{"compound": "TaTiSiC3", "space_group": "P3m1", "method": "RPA@PBEsol", "remark": "doubtful: it includes the strain energy of another functional's geometry", "energy of formation [eV per atom]": -0.06}
{"compound": "Mg3CdAs8", "space_group": "C222", "method": "PBEsol", "energy of formation [eV per atom]": -0.23}
{"compound": "Pb6S3Se2Te", "space_group": "C2/m", "method": "PET-MAD-S 1.6 (machine-learned potential)", "energy of formation [eV per atom]": -0.65}
{"compound": "MgTi2C", "space_group": "R-3m", "method": "RPA@r2SCAN", "energy of formation [eV per atom]": -0.49}